Computed values

PBEsol gives Al3Si [Pm-3m] an elastic shear modulus of 24 GPa and a modulus of elasticity of 65 GPa. r2SCAN gives YOsGe [Pnma, no. 62] an elastic shear modulus of 54 GPa and a modulus of elasticity of 144 GPa. r2SCAN gives Lu3Al2B3O12 [Ia-3d] an elastic shear modulus of 153 GPa and a modulus of elasticity of 378 GPa. r2SCAN predicts that CuGa2 [Fm-3m] has an elastic shear modulus of 35 GPa and a modulus of elasticity of 94 GPa. r2SCAN predicts that W2RhPt3 [Cm, no. 8] has an elastic shear modulus of 155 GPa and a modulus of elasticity of 399 GPa. r2SCAN+rVV10 predicts that Cs2CaSnCl6 [P4] has an elastic shear modulus of 10 GPa and a modulus of elasticity of 25 GPa. r2SCAN+rVV10 gives NaBi3S5 [P-1, no. 2] an elastic shear modulus of 24 GPa and a modulus of elasticity of 60 GPa. r2SCAN+rVV10 predicts that BiInSe [Pnma, no. 62] has an elastic shear modulus of 17 GPa and a modulus of elasticity of 42 GPa. r2SCAN gives AgCu2Cd2V3O12 [I4_1/a, no. 88] an elastic shear modulus of 29 GPa and a modulus of elasticity of 78 GPa. r2SCAN gives TlAgO2 [I4/mmm, no. 139] an elastic shear modulus of 16 GPa and a modulus of elasticity of 46 GPa. r2SCAN gives Y2Bi2Te [P4/nmm, no. 129] an elastic shear modulus of 29 GPa and a modulus of elasticity of 75 GPa. r2SCAN gives Al2SiSeS4 [Imm2, no. 44] an elastic shear modulus of 22 GPa and a modulus of elasticity of 55 GPa. PBEsol predicts that Rh4PbBi3 [P-6m2, no. 187] has an elastic shear modulus of 47 GPa and a modulus of elasticity of 125 GPa. r2SCAN+rVV10 gives CdZn3BiSb7 [P2_1, no. 4] an elastic shear modulus of 21 GPa and a modulus of elasticity of 54 GPa. r2SCAN+rVV10 gives AgCuZnGaS4 [I-4, no. 82] an elastic shear modulus of 23 GPa and a modulus of elasticity of 62 GPa. r2SCAN predicts that MnFeNS [Pna2_1, no. 33] has an elastic shear modulus of 32 GPa and a modulus of elasticity of 87 GPa. r2SCAN predicts that Ag2CuTaTe4 [P-42m, no. 111] has an elastic shear modulus of 13 GPa and a modulus of elasticity of 33 GPa. r2SCAN gives Ti5Al2C3 MAX phase an elastic shear modulus of 132 GPa and a modulus of elasticity of 310 GPa. r2SCAN+U predicts that KCoMn2O6 [C2/m, no. 12] has an elastic shear modulus of 61 GPa and a modulus of elasticity of 156 GPa. r2SCAN gives CaBi3O6 [R-3, no. 148] an elastic shear modulus of 34 GPa and a modulus of elasticity of 89 GPa. r2SCAN predicts that SrScRhO4 [Pnma] has an elastic shear modulus of 92 GPa and a modulus of elasticity of 234 GPa. r2SCAN gives PbLaBi3Si3O13 [P63] an elastic shear modulus of 44 GPa and a modulus of elasticity of 111 GPa. r2SCAN predicts that Y3Sc4Se8 [R-3m, no. 166] has an elastic shear modulus of 46 GPa and a modulus of elasticity of 115 GPa. r2SCAN+rVV10 gives ordered In0.2Al0.8N [P2_1, no. 4] an elastic shear modulus of 113 GPa and a modulus of elasticity of 285 GPa.